{"formula": "WMo3S2Se6", "sg": "Pm, monoclinic", "case": "neutral Mo monovacancy (V_{Mo}) (site 3 of 3), pure-element reservoirs, 24-atom supercell", "xc": "SCAN+rVV10", "remark": "doubtful: it includes the strain energy of another functional's geometry", "ΔEf [eV]": 5.50}
{"formula": "TiTa4Nb5", "sg": "P4/mmm", "case": "(101) surface, 9.6 Å film", "xc": "DFT (PBEsol)", "E_vac − EF [eV]": 3.78}
{"formula": "antifluorite Rb2O(110)", "case": "slab thickness = 19.0 Å", "xc": "HISS", "theoretical bandgap [eV]": 2.22}
{"formula": "Hf3S4SeTe", "sg": "Cm, monoclinic", "case": "two-dimensional (2D) nanosheet, 2-layer", "xc": "HSE06+D3", "conduction band minimum below the vacuum level [eV]": 4.80}
{"formula": "Mg4RhPd2Au", "sg": "R-3m", "xc": "DFT (PBEsol)", "mean density of states in a window of roughly ±0.4 eV centred on EF [states/eV per atom]": 0.367}
{"formula": "In2Ga4TeS3Se2", "sg": "Cm, monoclinic", "xc": "rev-vdW-DF2", "E_form [eV/atom]": -0.52}
{"formula": "CrRh3", "sg": "Pm-3m, cubic", "case": "Ti replacing Cr (Ti_{Cr}), 1-in-8 replacement", "xc": "DFT (PBEsol)", "unit-cell parameter a [Å]": 3.747, "mean distance between the dopant and its 12 nearest neighbours [Å]": 2.676, "relative change in volume per atom [%]": 0.584}
{"formula": "Cr5Al", "sg": "P4/mmm", "case": "(110) surface, 4.1 Å film", "xc": "DFT (PBEsol)", "total magnetic moment per atom [Bohr magnetons per atom]": 0.00}
{"formula": "B-Ta2O5", "sg": "C2/c", "case": "Au substituting for Ta, 1 in 12", "xc": "optB88-vdW", "remark": "doubtful: it includes the strain energy of another functional's geometry", "substitution energy [eV]": 12.08}
{"formula": "Sr3In4Ge2", "sg": "C2/m, monoclinic", "xc": "DFT (PBEsol)", "remark": "without LO-TO splitting", "maximum zone-center phonon frequency (no LO-TO splitting) [1/cm]": 175}
{"formula": "TaPt(001)", "sg": "Pmma, orthorhombic", "case": "slab thickness = 14.9 Å", "xc": "DFT (r2SCAN)", "theoretical bandgap [eV]": 0.00, "experimental value": "bulk TaPt (phase not stated): band gap 0 eV (a metal, no gap)"}
{"formula": "TiPtS3Se", "sg": "Cm, monoclinic", "case": "neutral Pt monovacancy (V_{Pt}), 36-atom simulation cell", "xc": "HSE06+D3(BJ)", "theoretical maximum gap around the Fermi energy [eV]": 1.137, "theoretical HOMO-LUMO gap [eV]": 1.137}
{"formula": "CoPt4Ni", "sg": "P4/mmm, tetragonal", "xc": "PET-OMat-S (machine-learned potential)", "E_form [eV/atom]": -0.09}
{"formula": "AlB2P2As(100)", "sg": "C2, monoclinic", "case": "slab thickness = 15.4 Å", "xc": "r2SCAN+SOC", "theoretical Eg^dir [eV]": 0.722}
{"formula": "CaCu2Al", "case": "thin (11-20)-oriented layer, ~10 Å thick", "xc": "SCAN+rVV10", "E_vac − EF [eV]": 3.92}
{"formula": "InAl4N5(100)", "sg": "I-4, tetragonal", "case": "slab thickness = 14.2 Å", "xc": "hybrid DFT (HSE06)", "surface energy γ [J/m2]": 3.59}